Computed values

Au2InSn (Pmmn), (1 0 0)-oriented surface, 8.5 Å thin film / DFT-HSE06 (remark: doubtful: it includes the strain energy of another functional's geometry) / surface energy 0.75 J/m2
Hf2CS (R3m) / HSEsol / density of states within about 0.4 eV of the Fermi level 0.114 states/eV per atom
Fe5Pt (R-3m), (11-20)-oriented surface, 3.9 Å thin film / DFT-PBEsol (remark: not the ground state) / work function 4.63 eV
Y2OBr2 (C2/m) / DFT (LDA) / computed band gap 0.00 eV
Pt2NiGe4 (R-3m), (11-20)-oriented surface, 7.8 Å thin film / DFT-PBEsol / work function 4.73 eV
SrAgAl2Si (Imm2), (0 1 0)-oriented surface, 6.6 Å thin film / r2SCAN+SOC / density of states within about 0.2 eV of the Fermi level 0.406 states/eV per atom
Co2Ga3Sn (Fmm2) / PET-OMat-S (machine-learned potential) / bulk modulus 94 GPa
Rb2PBr5 (I4mm), (1 0 0)-oriented surface, 19.3 Å thin film / WC (remark: doubtful: it includes the strain energy of another functional's geometry) / surface energy 0.12 J/m2